First-principles data

The (100) surface of Ta4Cr (space group I4/m) (10.8 Å film) was studied in SCAN+rVV10 (remark: doubtful: it includes the strain energy of another functional's geometry), where its surface energy γ equals 3.17 J/m^2.

Within MS0, a (11-20) slab of K2Na2HgAs2 (space group R-3m) (10.6 Å film) (remark: doubtful: it includes the strain energy of another functional's geometry) is found to have a surface energy γ of 0.27 J/m^2.

Within r2SCAN+SOC, a (110) slab of MgHf2Zr (space group P4mm) (10.9 Å film) (remark: doubtful: it includes the strain energy of another functional's geometry) is found to have a surface energy γ of 1.67 J/m^2.

Within DFT-PBEsol, a (110) slab of Ta2CN (space group Cmc2_1) (4.1 Å film) is found to have a surface energy γ of 2.95 J/m^2.